Simulation summary

## calcium magnesium silicide (CaMgSi) (space group No. 129)
PBEsol results
C33: 92.86 GPa
C44: 37.32 GPa
νH: 0.210
polycrystalline longitudinal elastic wave velocity vl: 6.691 km/s
speed of sound (shear waves, polycrystal): 4.054 km/s
Debye temperature from elastic wave velocities: 470.2 K